Simulation summary

r²SCAN run on As-doped ZnSe (F-43m, 6.9×10²⁰ cm⁻³, 3.12% of Se sites substituted), ordered array of charge-neutral dopants, undoped r2SCAN cell parameters, dopant point group -43m (remark: not checked against measurements) finished: mean As nearest-neighbour bond length = 2.388 angstrom, distance of As from the ideal lattice position = 0.00 angstrom, avg. NN bond length of the replaced host atom (undoped) = 2.454 angstrom
r²SCAN run on cubic In2O3 (space group Ia-3) in which As replaces 3.12% of the In atoms (9.5×10²⁰ cm⁻³), periodic array of neutral dopants, site beside 6 O, at the undoped r2SCAN lattice, site symmetry 1 (remark: not checked against measurements; another form is close in energy, and other methods may prefer it) finished: mean As nearest-neighbour bond length = 2.210 angstrom, minimum nearest-neighbour distance of As = 1.887 angstrom, d_max(As–NN) = 2.672 angstrom, distance of As from the ideal lattice position = 0.20 angstrom, avg. NN bond length of the replaced host atom (undoped) = 2.189 angstrom, average linear lattice strain if the cell were allowed to relax = 0.024 %
r²SCAN run on heavily arsenic-doped GaN (P63mc, 6.25% of the nitrogen replaced, 2.7×10²¹ dopant atoms/cm³), ordered array of charge-neutral dopants, undoped r2SCAN cell parameters, dopant point group 3m (remark: not checked against measurements) finished: mean As nearest-neighbour bond length = 2.202 angstrom, minimum nearest-neighbour distance of As = 2.192 angstrom, d_max(As–NN) = 2.232 angstrom, distance of As from the ideal lattice position = 0.10 angstrom, avg. NN bond length of the replaced host atom (undoped) = 1.948 angstrom
r²SCAN run on heavily As-doped Si3Ge (P-4m2) with 1.04% substitution on the Si sublattice (3.8×10²⁰ cm⁻³), ordered alloy host, neutral dopants in a periodic supercell, site with 2 Si and 2 Ge neighbors, lattice fixed at undoped r2SCAN values, C2v site (remark: not checked against measurements; another form is close in energy, and other methods may prefer it) finished: mean As nearest-neighbour bond length = 2.458 angstrom, minimum nearest-neighbour distance of As = 2.427 angstrom, d_max(As–NN) = 2.488 angstrom, distance of As from the ideal lattice position = 0.00 angstrom, avg. NN bond length of the replaced host atom (undoped) = 2.379 angstrom